VAlHg4Rb8Si2Te16 (P-42m)
functional: r2SCAN+rVV10
crystal density: 5.51 g/cm^3
E_hull (compound itself excluded from the hull): 43 meV per atom
E_coh: 2.81 eV/atom

Li2NiAl (F-43m), (111) surface, no spin
functional: DFT (r2SCAN)
surface formation energy: 0.85 J/m^2

Cu12K3RbSe8 (R-3m)
functional: DFT (r2SCAN)
compression modulus: 19 GPa

Sn2Al2GaInZn2N8 (Pc)
functional: DD-RSH-CAM with spin-orbit coupling
calculated smallest vertical gap relative to the band gap E_g, both from DD-RSH-CAM: 0.00 eV

Ga2Pd4RhGe (Pbam), (120) slab
functional: r2SCAN+rVV10
surface formation energy: 1.62 J/m^2

AcLuS3 (Pnma)
functional: r2SCAN+rVV10
crystal density: 6.99 g/cm^3

α-PbO2-type germanium oxide
functional: G₀W₀@r2SCAN
bandgap calculated with G0W0: 4.72 eV
experimental value: GeO2 (rutile, P42/mnm): band gap = 4.6 eV

GaCo2Pa (Fm-3m), (100) slab
functional: DFT (r2SCAN)
vacuum work function: 3.98 eV

CdMg2As2 (Ibca)
functional: hybrid DFT (HSE06)
calculated band gap: 1.42 eV

ScAgS2 (Pnma), carriers: holes
functional: HSE06 with spin-orbit coupling where it matters, at 300 K
valence-band DOS effective mass m_d* from HSE06: 0.81 m0

W2NbC3 (P-62m), dilute O impurity
functional: DFT (r2SCAN)
C-site substitutional solution enthalpy of O: -3.69 eV
heat of solution of oxygen on the carbon sublattice at the solubility limit: -0.14 eV
ΔV per O-for-C substitution: -0.5 Å^3

Ni2Nb3Si (Imma), (211) slab, no spin
functional: DFT (r2SCAN)
surface formation energy: 2.52 J/m^2

Hf2LuO5I (P2_1/c)
functional: DFT (r2SCAN)
crystal density: 8.86 g/cm^3
E_hull (compound itself excluded from the hull): 32 meV per atom
E_coh: 7.09 eV/atom

Y5AlSi6O21 (P1)
functional: PBE0
atomic volume: 12.2 Å3/atom

BiBa2 (I4/mmm), (101) slab
functional: r2SCAN+rVV10
surface formation energy: 0.52 J/m^2

AcO (R3m)
functional: r2SCAN+rVV10
heat of formation: -3.00 eV/atom

K4Ge2Te (Fd-3m)
functional: hybrid DFT (HSE06)
calculated band gap: 1.98 eV

ordered In0.25Al0.75P (I-42m), silicon-for-phosphorus substitution
functional: the study of a defect (r2SCAN, against HSE06's band edges)
defect formation energy for a midgap Fermi level, minimized over the allowed atomic chemical potentials: 1.63 eV

LiBiO4H2 (C2/c), (110) slab
functional: r2SCAN+rVV10
surface formation energy: 0.55 J/m^2

K2Bi2Ti3O10 (Aea2)
functional: hybrid DFT (HSE06)
calculated band gap: 4.13 eV

HgBe2Te3 (Imm2), (132) surface
functional: r2SCAN+rVV10
surface formation energy: 0.43 J/m^2

RbScF4 (Pmmn)
functional: DD-r2SCANH with spin-orbit coupling
calculated band gap: 12.37 eV

CoNdSrSi (P4/nmm)
functional: r2SCAN+rVV10
crystal density: 4.87 g/cm^3

Ti3GaTl9O12 (P2_1), (011) slab
functional: DFT (r2SCAN)
surface formation energy: 0.12 J/m^2